First-principles data

We ran SevenNet-0 (machine-learned potential) on KNaSbNbO6 (No. 216) (remark: doubtful: the cell and its end members may not have kept one structure) and found that its energy of mixing from K2SbNbO6 and Na2SbNbO6 in the Fm-3m structure is 3.202 meV/atom.
When the (001) surface of PbF2 (P41212) (6.0 Å film) is calculated with GGA-PBEsol, the surface energy is 0.35 J/m².
We ran r²SCAN on Al4ZnMgO8 (No. 216) and found that its theoretical band gap is 5.17 eV.
We ran r²SCAN on a neutral O interstitial defect (O(i)) in RbAsF6 (No. 148) (24-atom cell, μ_i = μ_i(pure element)) and found that its formation energy is 2.52 eV.